DFT results

## gaseous AsH2(NCO), name: (isocyanato)arsine
ωB97M-V//ωB97X-D3(BJ) results
cation relaxation energy (E_relaxed − E_neutral geometry): -0.45 eV

## gaseous Si(OH)(OEt)3, name: triethoxy(hydroxy)silane
ωB97M-V//ωB97X-D3(BJ) results
cation relaxation energy (E_relaxed − E_neutral geometry): -0.65 eV

## gaseous WCl5(NH2), name: amidopentachlorotungsten
ωB97M-V//ωB97X-D3(BJ) results
cation relaxation energy (E_relaxed − E_neutral geometry): -0.99 eV
ΔE_relax (anion, neutral geometry → anion geometry): -0.28 eV

## gaseous RuS2, name: ruthenium disulfide
ωB97M-V//ωB97X-D3(BJ) results
remark: a ground state's spin is unsure; spin-contaminated
positive-ion energy change on relaxing from the neutral's geometry (ion undergoes rearrangement): -1.39 eV

## gaseous Rh(dmae)2, name: bis(2-dimethylaminoethoxo)rhodium
ωB97M-V//ωB97X-D3(BJ) results
cation relaxation energy (E_relaxed − E_neutral geometry): -0.32 eV

## gaseous SbCl2(OEt), name: dichloro(ethoxo)antimony
ωB97M-V//ωB97X-D3(BJ) results
remark: the ion is at best metastable
cation relaxation energy (E_relaxed − E_neutral geometry): -0.71 eV

## gaseous Cu(acac)(PH3), name: (acetylacetonato)(phosphine)copper
ωB97M-V//ωB97X-D3(BJ) results
cation relaxation energy (E_relaxed − E_neutral geometry): -0.55 eV

## gaseous MoCl2(NH2), name: amidodichloromolybdenum
ωB97M-V//ωB97X-D3(BJ) results
cation relaxation energy (E_relaxed − E_neutral geometry): -0.38 eV
ΔE_relax (anion, neutral geometry → anion geometry): -0.48 eV